Calculated properties

Ag2Al [P21/m] by DFT-r2SCAN → interband imaginary permittivity ε″ at 3 eV 12, interband imaginary permittivity ε″ at 5 eV 3.2
intermetallic Y₂Ag₅Zn₁₂ [R3̄m] by DFT-r2SCAN → interband imaginary permittivity ε″ at 0.5 eV 140, interband imaginary permittivity ε″ at 0.75 eV 88, interband imaginary permittivity ε″ at 1 eV 55, interband imaginary permittivity ε″ at 1.25 eV 32, interband imaginary permittivity ε″ at 1.5 eV 19, interband imaginary permittivity ε″ at 2 eV 12
intermetallic PdCu₂Zn [I4̄m2] by DFT-r2SCAN → interband imaginary permittivity ε″ at 3 eV 7.9, interband imaginary permittivity ε″ at 5 eV 6.0
Ca2Rh5ZnSi2 [P4/mbm] by DFT-r2SCAN → interband imaginary permittivity ε″ at 3 eV 9.7, interband imaginary permittivity ε″ at 5 eV 8.2
intermetallic NiGa₂ [Fm3̄m] by DFT-r2SCAN → interband imaginary permittivity ε″ at 3 eV 24, interband imaginary permittivity ε″ at 5 eV 6.2
manganese aluminum silicide (Mn₂AlSi) [I4/mmm] by DFT-r2SCAN → interband imaginary permittivity ε″ at 3 eV 16, interband imaginary permittivity ε″ at 5 eV 7.7
intermetallic Zr₁₀Bi₇ [P3̄1m] by DFT-r2SCAN → interband imaginary permittivity ε″ at 0.5 eV 67, interband imaginary permittivity ε″ at 0.75 eV 46, interband imaginary permittivity ε″ at 1 eV 38, interband imaginary permittivity ε″ at 1.25 eV 31, interband imaginary permittivity ε″ at 1.5 eV 27, interband imaginary permittivity ε″ at 2 eV 17
intermetallic MgPd₄In₃ [I4/mmm] by DFT-r2SCAN → interband imaginary permittivity ε″ at 3 eV 7.1, interband imaginary permittivity ε″ at 5 eV 5.9